DFT results

1. the reaction SiH4* → SiH3* + H* on Ru(0001) precovered with 1.3 hfac per nm², 1.59 nm² cell, hfac: hexafluoroacetylacetonate: r²SCAN+rVV10//rev-vdW-DF2 (remark: the same calculation in rev-vdW-DF2 missed its lab check on clean surfaces' barriers; no saddle, as the path falls straight to the products; a reactant or product has no intact minimum) energy of the proposed path's top above the separately adsorbed products 0.31 eV, energy of the proposed path's top relative to the gas-phase reactant -3.41 eV